[RPBE] Ge dangling bond backed by two Si and one Ge near the interface of SiO₂ on relaxed Si₀.₅Ge₀.₅(001), 1.4 Å into the Si0.5Ge0.5 from interface 1, total charge 0, reaction: Ge• + H2O → Ge-OH + H (remark: one path at one site in one model; the released atom ends up bonded, not free; not checked against measurements): initial-state energy relative to the isolated neutral dangling bond and gas-phase H₂O = 0.72 eV, energy of the reaction-path end point relative to the neutral dangling bond and H₂O at infinite separation = 1.52 eV
[HISS] •Si≡(Ge,O,Si) dangling bond near the interface of the HfO₂/SiO₂/Si₀.₅Ge₀.₅(001) stack with the Si₀.₅Ge₀.₅ strained to Si, 0.4 Å into the Si0.5Ge0.5 from interface 4, the lower (001) face of Si0.5Ge0.5 against SiO2, total charge 0, reaction: Si• + H2O → Si-OH + H (remark: one path at one site in one model; the molecule starts bonded to another atom; the released atom ends up bonded, not free; not checked against measurements): initial-state energy relative to the isolated neutral dangling bond and gas-phase H₂O = -1.30 eV